r2SCAN-D4/SMD//B3LYP-D4 run on oxidation of the In–N bond in the InN cluster model InCl₂(H₂O)-NH₂ by Br₂ in aqueous solution, 3 further explicit waters, etchant at 1 mol/L (remark: this method missed its lab check; includes the metal's uptake of water; the metal may hold too few waters) finished: Gibbs free energy of the reactant complex relative to the separated reactants at 25 °C = 6.7 kJ mol⁻¹, ΔG_PC relative to isolated reactants (T = 25 °C) = -18.7 kJ mol⁻¹
r2SCAN-D4/SMD//B3LYP-D4 run on aqueous Si–N bond cleavage in Si(OH)₃-N(SiH₃)₂ (Si3N4 cluster model) by H2O with the assistance of H₂SO₄, 1 M pre-complexed etchant, +3 explicit H2O, associative route (remark: this method missed its lab check) finished: Gibbs free energy of the reactant complex relative to the separated reactants at 25 °C = 8.9 kJ mol⁻¹, Gibbs free energy of the first transition state (Si-O bond formation) relative to the separated reactants at 25 °C = 51.4 kJ mol⁻¹, relative Gibbs energy of intermediate 1 (adduct, 25 °C, separated reactants = 0) = 37.4 kJ mol⁻¹, ΔG of TS2 vs. separated reactants (H transfer, 25 °C) = 40.8 kJ mol⁻¹, relative free energy at 25 °C of the adduct formed as the second intermediate, with the sum of the isolated reactants set to zero = 44.2 kJ mol⁻¹, Gibbs free energy of TS3 (Si-N bond cleavage) relative to the separated reactants at 25 °C = 45.3 kJ mol⁻¹
r2SCAN-D4/SMD//B3LYP-D4 run on the aqueous cleavage of the Sn-O bond of Sn(OH)3-OSn(OH)3 (a cluster model of SnO2) by HF, 2 further explicit waters, etchant at 1 mol/L, a path on which the metal first binds the new group (remark: this method missed its lab check; includes the metal's uptake of water; the metal may hold too few waters; forms with a further bridge, which can be much lower, were left out) finished: Gibbs free energy of the reactant complex relative to the separated reactants at 25 °C = -46.6 kJ mol⁻¹, ΔG_TS1 referenced to the separate reactants (Sn–F bond making and H transfer, T = 25 °C) = -43.2 kJ mol⁻¹, G_rel of the intermediate after coordination of a new non-water ligand to the metal and before bond cleavage (25 °C, reference: separated reactants) = -107.5 kJ mol⁻¹, Gibbs free energy of TS2 (Sn–O bond cleavage) relative to the separated reactants at 25 °C = -64.6 kJ mol⁻¹, ΔG_PC relative to isolated reactants (T = 25 °C) = -68.0 kJ mol⁻¹
ωB97M-V/C-PCM//B3LYP-D4 run on the aqueous oxidation of the Si-Si bond of SiH(GeH3)2-SiH3 (a cluster model of SiGe) by peracetic acid, 3 further explicit waters, etchant at 1 mol/L, one-step oxidation (remark: this method missed its lab check) finished: Gibbs free energy of the reactant complex relative to the separated reactants at 25 °C = 36.6 kJ mol⁻¹, Gibbs energy of the transition state relative to the separated reactants (2 Si-O bonds form, Si-Si breaks, O-O breaks and 2 H transfers, 25 °C) = 126.8 kJ/mol, ΔG_PC relative to isolated reactants (T = 25 °C) = -450.6 kJ mol⁻¹
LC-ωPBE-D3(BJ)/SMD//B3LYP-D4 run on aqueous-phase reaction of H₂F₃⁻ with Si(OH)₃-SiH₃ (Si cluster model) that breaks the Si-Si bond, associative pathway, 3 additional explicit waters, etchant concentration 1 mol/L (remark: this method missed its lab check) finished: Gibbs free energy of the reactant complex relative to the separated reactants at 25 °C = 16.5 kJ mol⁻¹, Gibbs free energy of the first transition state (Si-F bond formation) relative to the separated reactants at 25 °C = 54.8 kJ mol⁻¹, ΔG of the adduct intermediate with respect to the separate reactants at 25 °C = 40.9 kJ mol⁻¹, G(TS2) − G(separated reactants) for Si–Si breaking with 4 H transfers at 25 °C = 76.4 kJ mol⁻¹, ΔG_PC relative to isolated reactants (T = 25 °C) = -107.9 kJ mol⁻¹
ωB97M-V/C-PCM//B3LYP-D4 run on aqueous cleavage of the Si-O bond of Si(CH3)2(CH2OC(O)(C(CH3)(=CH2)))-OCH3 by acid hydrolysis with H3O⁺, associative pathway, 3 additional explicit waters, etchant concentration 1 mol/L (remark: this method missed its lab check) finished: Gibbs free energy of the reactant complex relative to the separated reactants at 25 °C = 22.0 kJ mol⁻¹, ΔG_TS1 referenced to the separate reactants (Si–O bond making and H transfer, T = 25 °C) = 59.2 kJ mol⁻¹, ΔG of the adduct intermediate with respect to the separate reactants at 25 °C = 55.8 kJ mol⁻¹, Gibbs energy of the Si–O cleavage/H-transfer transition state TS2 at 25 °C relative to the reactants at infinite separation = 63.6 kJ mol⁻¹, ΔG_PC relative to isolated reactants (T = 25 °C) = 15.5 kJ mol⁻¹
ωB97M-V/SMD//B3LYP-D4 run on aqueous Ga-O scission with HCl as the etching species (Ga(OH)F(H₂O)-OGa(OH)₂(H₂O) cluster for Ga₂O₃), 3 extra explicit H2O, [preassociated etchant] = 1 M, via initial coordination of the entering group to the metal (remark: this method missed its lab check; includes the metal's uptake of water; the metal may hold too few waters; forms with a further bridge, which can be much lower, were left out) finished: Gibbs free energy of the reactant complex relative to the separated reactants at 25 °C = -37.0 kJ mol⁻¹, Gibbs free energy of the first transition state (Ga-Cl bond formation) relative to the separated reactants at 25 °C = -13.3 kJ mol⁻¹, G_rel of the intermediate after coordination of a new non-water ligand to the metal and before bond cleavage (25 °C, reference: separated reactants) = -51.3 kJ mol⁻¹, Gibbs free energy of TS2 (Ga–O bond cleavage) relative to the separated reactants at 25 °C = -10.5 kJ mol⁻¹, ΔG_PC relative to isolated reactants (T = 25 °C) = -34.7 kJ mol⁻¹
ωB97M-V/SMD//B3LYP-D4 run on aqueous Si-O scission with the HF/H₃O⁺ pair as the etchant (Si(OSiH₃)₂(OCH₃)-OSiH₃ cluster for SiO₂), 1 M pre-complexed etchant, +3 explicit H2O, associative route (remark: this method missed its lab check) finished: Gibbs free energy of the reactant complex relative to the separated reactants at 25 °C = 22.1 kJ mol⁻¹, relative Gibbs free energy of TS1 (Si-F bond forming and 3 H transfers, 25 °C, separated reactants set to zero) = 61.8 kJ mol⁻¹, relative Gibbs energy of intermediate 1 (adduct, 25 °C, separated reactants = 0) = 22.5 kJ mol⁻¹, G(TS2, 2 H transfers) − G(separated reactants) at 25 °C = 47.1 kJ mol⁻¹, relative free energy at 25 °C of the adduct formed as the second intermediate, with the sum of the isolated reactants set to zero = 38.6 kJ mol⁻¹, Gibbs free energy of TS3 (Si-O bond cleavage) relative to the separated reactants at 25 °C = 38.7 kJ mol⁻¹
PBE0-D3(BJ)/SMD//B3LYP-D4 run on aqueous cleavage of the Si-O bond of Si(OSi(OH)3)(OH)2-OSi(OH)3 (a cluster model of SiO2) by HF, associative pathway, 3 additional explicit waters, etchant concentration 1 mol/L (remark: this method missed its lab check) finished: Gibbs free energy of the reactant complex relative to the separated reactants at 25 °C = -2.4 kJ mol⁻¹, Gibbs free energy of the first transition state (Si-F bond formation) relative to the separated reactants at 25 °C = 51.1 kJ mol⁻¹, relative Gibbs energy of intermediate 1 (adduct, 25 °C, separated reactants = 0) = 35.5 kJ mol⁻¹, ΔG of TS2 vs. separated reactants (H transfer, 25 °C) = 35.1 kJ mol⁻¹, relative free energy at 25 °C of the adduct formed as the second intermediate, with the sum of the isolated reactants set to zero = 34.9 kJ mol⁻¹, Gibbs free energy of TS3 (Si-O bond cleavage) relative to the separated reactants at 25 °C = 37.7 kJ mol⁻¹
ωB97M-V/SMD//B3LYP-D4 run on the aqueous cleavage of the Si-H bond of Si(SiH3)3-H (a cluster model of silicon) by water (helped by NH3), 3 further explicit waters, etchant at 1 mol/L, associative path (remark: this method missed its lab check) finished: Gibbs free energy of the reactant complex relative to the separated reactants at 25 °C = 28.8 kJ mol⁻¹, ΔG_TS1 referenced to the separate reactants (Si–O bond making and H transfer, T = 25 °C) = 82.1 kJ mol⁻¹, ΔG of the adduct intermediate with respect to the separate reactants at 25 °C = 70.4 kJ mol⁻¹, Gibbs free energy of TS2 (Si–H cleavage and 2 H transfers) relative to the separated reactants at 25 °C = 108.9 kJ mol⁻¹, ΔG_PC relative to isolated reactants (T = 25 °C) = -16.1 kJ mol⁻¹
ωB97M-V/C-PCM//B3LYP-D4 run on aqueous cleavage of the Sn-O bond of Sn(OH)3-OZn(OH)(H2O)2 (a cluster model of an oxide of In, Ga, Zn or Sn, such as IGZO or ITO) by HF with H3O⁺, 3 extra explicit H2O, [preassociated etchant] = 1 M, via initial coordination of the entering group to the metal (remark: this method missed its lab check; includes the metal's uptake of water; the metal may hold too few waters; forms with a further bridge, which can be much lower, were left out) finished: Gibbs free energy of the reactant complex relative to the separated reactants at 25 °C = -153.0 kJ mol⁻¹, Gibbs free energy of the first transition state (Sn-F bond formation) relative to the separated reactants at 25 °C = -137.7 kJ mol⁻¹, G_rel of the 1st intermediate (intact bond, new metal-bound group other than H2O, T = 25 °C, referenced to separated reactants) = -202.9 kJ mol⁻¹, G(TS2, 2 H transfers) − G(separated reactants) at 25 °C = -156.7 kJ mol⁻¹, ΔG(separated reactants → Int2) at 25 °C, with the bond still intact and a new ligand other than water on the metal = -162.6 kJ mol⁻¹, ΔG_PC relative to isolated reactants (T = 25 °C) = -175.6 kJ mol⁻¹
r2SCAN-D4/SMD//B3LYP-D4 run on Sn-N bond-breaking reaction in wet etching of an oxidized tin nitride surface (modeled as the cluster Sn(OH)₃-NHSn(OH)₃) by aqueous HF₂⁻, pathway with the entering group first bound to the metal, at 1 M etchant with 3 more explicit waters (remark: this method missed its lab check; includes the metal's uptake of water; the metal may hold too few waters; forms with a further bridge, which can be much lower, were left out) finished: Gibbs free energy of the reactant complex relative to the separated reactants at 25 °C = -122.2 kJ mol⁻¹, ΔG_TS1 referenced to the separate reactants (Sn–F bond making and H transfer, T = 25 °C) = -112.3 kJ mol⁻¹, G_rel of the 1st intermediate (intact bond, new metal-bound group other than H2O, T = 25 °C, referenced to separated reactants) = -153.7 kJ mol⁻¹, Gibbs energy change from the separated reactants to transition state 2 (formation of the Sn–F bond accompanied by hydrogen transfer) at 25 °C = -94.3 kJ mol⁻¹, ΔG(separated reactants → Int2) at 25 °C, with the bond still intact and a new ligand other than water on the metal = -152.6 kJ mol⁻¹, Gibbs free energy of TS3 (Sn-N bond cleavage) relative to the separated reactants at 25 °C = -92.9 kJ mol⁻¹
DLPNO-CCSD(T)/CBS//B3LYP-D4 plus ωB97M-V/SMD solvation run on aqueous cleavage of the P-O bond of [PH(O)2-OCH2CH3]⁻ by OH⁻, associative pathway, 3 additional explicit waters, etchant concentration 1 mol/L (remark: this method missed its lab check; continuum solvation is poor at so high a charge) finished: Gibbs free energy of the reactant complex relative to the separated reactants at 25 °C = 28.2 kJ mol⁻¹, ΔG of the adduct intermediate with respect to the separate reactants at 25 °C = 125.7 kJ mol⁻¹, ΔG_PC relative to isolated reactants (T = 25 °C) = -20.3 kJ mol⁻¹
LC-ωPBE-D3(BJ)/SMD//B3LYP-D4 run on aqueous cleavage of the Si-O bond of C6H18O3Si3 (SMILES C[Si]1(C)O[Si](C)(C)[O:2][Si:1](C)(C)O1, between its mapped atoms) by water, adduct-free direct route in pure H₂O, 3 explicit waters in addition to the reactants (remark: this method missed its lab check) finished: Gibbs free energy of the reactant complex relative to the separated reactants at 25 °C = 20.9 kJ mol⁻¹, ΔG‡ relative to separated reactants (Si-O forming, Si-O breaking, 4 H transfers, 25 °C) = 140.8 kJ mol⁻¹, ΔG_PC relative to isolated reactants (T = 25 °C) = 20.5 kJ mol⁻¹
ωB97M-V/SMD//B3LYP-D4 run on the aqueous cleavage of the Si-N bond of Si(NH2)3-NH2 (a cluster model of silicon nitride) by NH2OH (by its O), 3 further explicit waters, etchant at 1 mol/L, associative path (remark: this method missed its lab check) finished: Gibbs free energy of the reactant complex relative to the separated reactants at 25 °C = 13.6 kJ mol⁻¹, Gibbs free energy of the first transition state (Si-O bond formation) relative to the separated reactants at 25 °C = 63.3 kJ mol⁻¹, ΔG of the adduct intermediate with respect to the separate reactants at 25 °C = -0.6 kJ mol⁻¹, Gibbs free energy of TS2 (Si–N bond cleavage) relative to the separated reactants at 25 °C = 3.8 kJ mol⁻¹, ΔG_PC relative to isolated reactants (T = 25 °C) = -42.7 kJ mol⁻¹
LC-ωPBE-D3(BJ)/SMD//B3LYP-D4 run on aqueous In-Sb scission with HCl as the etching species (InCl₂(H₂O)-SbH₂ cluster for InSb), 3 extra explicit H2O, [preassociated etchant] = 1 M, via initial coordination of the entering group to the metal (remark: this method missed its lab check; includes the metal's uptake of water; the metal may hold too few waters) finished: Gibbs free energy of the reactant complex relative to the separated reactants at 25 °C = 9.7 kJ mol⁻¹, Gibbs free energy of the first transition state (In-Cl bond formation) relative to the separated reactants at 25 °C = 28.1 kJ mol⁻¹, G_rel of the 1st intermediate (intact bond, new metal-bound group other than H2O, T = 25 °C, referenced to separated reactants) = -14.0 kJ mol⁻¹, G(TS2, 2 H transfers) − G(separated reactants) at 25 °C = 49.5 kJ mol⁻¹, ΔG(separated reactants → Int2) at 25 °C, with the bond still intact and a new ligand other than water on the metal = 1.2 kJ mol⁻¹, ΔG_PC relative to isolated reactants (T = 25 °C) = -6.0 kJ mol⁻¹
r2SCAN-D4/SMD//B3LYP-D4 run on B-O cleavage by aqueous OH⁻ etchant in a BF₂-OSi(OH)₃ cluster model of BSG (borosilicate glass), associative pathway, 3 additional explicit waters, etchant concentration 1 mol/L (remark: this method missed its lab check) finished: Gibbs free energy of the reactant complex relative to the separated reactants at 25 °C = -29.0 kJ mol⁻¹, ΔG of the adduct intermediate with respect to the separate reactants at 25 °C = -112.8 kJ mol⁻¹, ΔG_PC relative to isolated reactants (T = 25 °C) = -110.9 kJ mol⁻¹
r2SCAN-D4/SMD//B3LYP-D4 run on Ge(OSiH₃)₂(SiH₃)-SiH₃ + CH3C(O)OOH reaction in water (Ge–Si bond oxidation, cluster model of SiGe under native oxide), 3 additional explicit water molecules, 1 M etchant, stepwise oxidation (remark: this method missed its lab check) finished: Gibbs free energy of the reactant complex relative to the separated reactants at 25 °C = 22.8 kJ mol⁻¹, relative Gibbs free energy of TS1 (Ge-O bond forming and 3 H transfers, 25 °C, separated reactants set to zero) = 52.7 kJ mol⁻¹, relative Gibbs energy of intermediate 1 (adduct, 25 °C, separated reactants = 0) = 50.5 kJ mol⁻¹, Gibbs energy of the second transition state relative to the separated reactants (Si-O forms and Ge-O breaks, 25 °C) = 73.0 kJ/mol, Gibbs energy of the second intermediate relative to the separated reactants (with the bond whole, 25 °C) = 54.8 kJ/mol, Gibbs energy of the third transition state relative to the separated reactants (Ge-O forms, Ge-Si breaks, O-O breaks and H transfer, 25 °C) = 44.8 kJ/mol
r2SCAN-D4/SMD//B3LYP-D4 run on aqueous-phase acidic hydrolysis of the silicon–nitrogen bond by H₃O⁺ in silicon nitride modeled as the Si(NHSiH₃)F₂-NHSiH₃ cluster, associative pathway, 3 additional explicit waters, etchant concentration 1 mol/L (remark: this method missed its lab check) finished: Gibbs free energy of the reactant complex relative to the separated reactants at 25 °C = 34.5 kJ mol⁻¹, Gibbs free energy of the first transition state (Si-O bond formation) relative to the separated reactants at 25 °C = 58.1 kJ mol⁻¹, relative Gibbs energy of intermediate 1 (adduct, 25 °C, separated reactants = 0) = 18.7 kJ mol⁻¹, relative free energy at 25 °C of the adduct formed as the second intermediate, with the sum of the isolated reactants set to zero = 20.1 kJ mol⁻¹, Gibbs free energy of TS3 (Si-N bond cleavage) relative to the separated reactants at 25 °C = 25.7 kJ mol⁻¹, ΔG_PC relative to isolated reactants (T = 25 °C) = -44.0 kJ mol⁻¹
PBE0-D3(BJ)/SMD//B3LYP-D4 run on the aqueous cleavage of the B-O bond of B(OH)2-OSi(OH)3 (a cluster model of borosilicate glass) by acid hydrolysis with H3O⁺, no further explicit waters, etchant at 1 mol/L, associative path (remark: this method missed its lab check; with so few waters the separated reactants lie too high, so the etchant seems too reactive) finished: Gibbs free energy of the reactant complex relative to the separated reactants at 25 °C = -18.8 kJ mol⁻¹, Gibbs free energy of the first transition state (B-O bond formation) relative to the separated reactants at 25 °C = 68.4 kJ mol⁻¹, ΔG of the adduct intermediate with respect to the separate reactants at 25 °C = 50.0 kJ mol⁻¹, ΔG_PC relative to isolated reactants (T = 25 °C) = 7.5 kJ mol⁻¹
r2SCAN-D4/SMD//B3LYP-D4 run on solution-phase Ge–H scission by H₃PO₄ (germanium model cluster GeH(GeH₃)₂–H, water as solvent), 3 additional explicit water molecules, 1 M etchant, direct pathway without adduct formation (remark: this method missed its lab check) finished: Gibbs free energy of the reactant complex relative to the separated reactants at 25 °C = 30.6 kJ mol⁻¹, Gibbs free energy of activation for Ge–O bond formation, Ge–H bond cleavage and 3 H transfers at 25 °C relative to the separated reactants = 137.1 kJ mol⁻¹, ΔG_PC relative to isolated reactants (T = 25 °C) = 13.3 kJ mol⁻¹
r2SCAN-D4/SMD//B3LYP-D4 run on Si-O bond breaking (silylated oxide or low-k film cluster: SiF₃-OSi(CH₃)₃, etching species: OH⁻, solvent: water), associative pathway, 3 additional explicit waters, etchant concentration 1 mol/L (remark: this method missed its lab check) finished: Gibbs free energy of the reactant complex relative to the separated reactants at 25 °C = 31.1 kJ mol⁻¹, relative Gibbs energy of intermediate 1 (adduct, 25 °C, separated reactants = 0) = -58.9 kJ mol⁻¹, Gibbs free energy of TS2 (Si–O bond formation) relative to the separated reactants at 25 °C = -23.2 kJ mol⁻¹, relative free energy at 25 °C of the adduct formed as the second intermediate, with the sum of the isolated reactants set to zero = -25.7 kJ mol⁻¹, Gibbs free energy of TS3 (2 H transfers) relative to the separated reactants at 25 °C = 2.8 kJ mol⁻¹, Gibbs free energy of the third intermediate (adduct) relative to the separated reactants at 25 °C = -12.1 kJ mol⁻¹
PBE0-D3(BJ)/SMD//B3LYP-D4 run on aqueous reaction between the HF₂⁻ anion and SiF₃-H that breaks the Si–H bond, associative pathway, 3 additional explicit waters, etchant concentration 1 mol/L (remark: this method missed its lab check) finished: Gibbs free energy of the reactant complex relative to the separated reactants at 25 °C = 32.4 kJ mol⁻¹, relative Gibbs energy of intermediate 1 (adduct, 25 °C, separated reactants = 0) = -19.2 kJ mol⁻¹, Gibbs free energy of TS2 (Si–F bond formation and 2 H transfers) relative to the separated reactants at 25 °C = 4.8 kJ mol⁻¹, relative free energy at 25 °C of the adduct formed as the second intermediate, with the sum of the isolated reactants set to zero = -5.7 kJ mol⁻¹, Gibbs energy of the third transition state relative to the separated reactants (Si-H breaks and H transfer, 25 °C) = 4.0 kJ/mol, ΔG_PC relative to isolated reactants (T = 25 °C) = -118.2 kJ mol⁻¹
LC-ωPBE-D3(BJ)/SMD//B3LYP-D4 run on Si-H bond cleavage in Si(GeH₃)₂(SiH₃)-H (SiGe cluster model) by aqueous OH⁻, associative pathway, 3 additional explicit waters, etchant concentration 1 mol/L (remark: this method missed its lab check) finished: Gibbs free energy of the reactant complex relative to the separated reactants at 25 °C = 34.0 kJ mol⁻¹, Gibbs free energy of the first transition state (Si-O bond formation) relative to the separated reactants at 25 °C = 60.7 kJ mol⁻¹, relative Gibbs energy of intermediate 1 (adduct, 25 °C, separated reactants = 0) = 44.0 kJ mol⁻¹, Gibbs free energy of TS2 (Si–H bond cleavage) relative to the separated reactants at 25 °C = 88.4 kJ mol⁻¹, relative free energy of the bond-cleaved second intermediate bearing a new group on its center (25 °C, sum of isolated reactants set to zero) = 65.1 kJ mol⁻¹, ΔG_PC relative to isolated reactants (T = 25 °C) = -50.0 kJ mol⁻¹